Simulation summary

Within transition-state theory on optB88-vdW//r2SCAN+rVV10 (no better than guessing on published processes), the initial uptake of dicobalt hexacarbonyl tert-butylacetylene with no inhibitor on clean ruthenium (0001) versus OH-terminated amorphous SiO2 (4.1 OH/nm²) (precursor at 10 Pa) (remark: r2SCAN+rVV10 missed its lab check on sticking probabilities; first steps on ideal surfaces, not a film's selectivity; one patch of a glass that a learned potential made; the slab has a lower form; this approach missed its lab check on selectivity; uptake on Ru(0001) may be too high; uptake on SiO2 may be too low) is found to have a base-10 logarithm of the uptake rate on Ru(0001) relative to SiO2 at 250 °C of 8.6 and a base-10 logarithm of the uptake rate on Ru(0001) relative to SiO2 at 350 °C of 7.9.